Compound & System & Theory & Remark & Result \\
\hline
[RhCl₂(H₂O)₄]⁺ in aqueous solution & octahedral, singlet & ωB97M-V/SMD//B3LYP-D4 with no outer waters & - & IAO charge on Rh 1.21 e; IAO atomic charge averaged over the Cl ligands -0.52 e; IAO group charge averaged over the water ligands 0.21 e; max q_IAO(H) 0.450 e \\
bare β-Si₃N₄ (0001) surface & reacted InMe3 (split into In (on N) and 3 × CH3 (on Si)), coverage 0.67 per nm² & r2SCAN on r2SCAN+rVV10 geometries & the surface is metastable, as it has a lower form; other products may be lower & E_vac(with adsorbate) − E_vac(without adsorbate) -0.54 eV \\
amorphous SiO₂ bearing 4.1 OH groups per square nanometer & surface O atom (bonded to H and Si; 0.4 Å below the surface's top heavy atom; one of 4 alike) & HSE06 ΔSCF on r2SCAN+rVV10 geometries & its lab check passed, but had no case like this; one small patch, and a learned potential made the glass; the surface is metastable, as it has a lower form & O 1s XPS binding energy on the vacuum scale with single-line experimental calibration 538.91 eV; XPS chemical shift of O 1s from the substrate component 0.74 eV \\
electron-induced cleavage of a free Ni(C₂H₄)(CO)₂ molecule into neutral Ni(CO)₂, the C₂H₄⁺ fragment ion and 2 outgoing electrons & - & ωB97M-V//ωB97X-D3(BJ) & not checked against measurements & thermochemical onset at 0 K 11.60 eV \\